Li8SnGeO8 (Amm2, orthorhombic); DFT-LDA (remark: doubtful: it includes the strain energy of another functional's geometry); energy of mixing from Li4GeO4 and Li4SnO4 in the Cmcm structure 3.470 meV/atom